crystal & space group & theory & remark & magnetic moment [Bohr magnetons per atom] \\
\hline
Ta3VO6 & P1 & PBE & - & 0.0 \\
Au₂SiS₄ & P2/c & r2SCAN+rVV10 & - & 0.0 \\
manganese rhodium telluride (MnRhTe) & F4̄3m & PBE & - & 1.3 \\
Cs2SbBrCl4 & Cm & r2SCAN+rVV10 & - & 0.0 \\
lithium vanadium oxide (LiV₂O₄) & P2₁ & r2SCAN+U & the magnetic order is undecided & 0.4 \\
K3Fe2O3(PO4) & Cm & PBE & - & 0.0 \\
V₂OF₃ & Amm2 & r2SCAN+U & - & 0.8 \\
rhombohedral trinickel diselenide & - & r2SCAN & - & 0.0 \\
RbLi3TiS4 & R3m & r2SCANh & - & 0.0 \\
rubidium nickel oxide (RbNiO₃) & P6₃/mmc & r2SCAN & - & 0.2 \\
cesium lithium platinum sulfide (CsLiPtS₂) & Fmmm & r2SCAN+rVV10 & - & 0.0 \\
BaAl3(HPO4)(PO4)(OH)6 & Cm & r2SCAN+rVV10 & - & 0.0 \\
Ho₃IO₈ & R3̄m & PBE & 4f moments left out & 0.0 \\
B33 HfPt & - & r2SCAN & - & 0.0 \\
NdZn₂Ga₂ intermetallic & I4/mmm & r2SCAN & 4f moments left out & 0.0 \\
lithium barium phosphate & P31c & r2SCAN & - & 0.0 \\